Computed values

[r²SCAN] RuCuAl4 (I4/mmm), neutral antisite aluminum on the ruthenium sublattice (Al(Ru)), 24-atom cell, μ_i = μ_i(pure element): defect formation enthalpy ΔH_f = 2.84 eV